With r2SCAN on HSE06 geometries, we obtain for a Ni atom occupying a Mg lattice site (NiMg) in rock-salt magnesium monoxide (charge +1, spin 1/2, about D4h symmetry, nucleus: Mg with 6 O at 2.07 to 2.31 Å, 4.25 Å from the atom with the most spin, mean of 4 alike) (remark: the isotropic part lacks core polarization) an isotropic ²⁵Mg hyperfine coupling a of -0.55 MHz and an axial ²⁵Mg hyperfine coupling b (A∥ = a + 2b) of -0.06 MHz.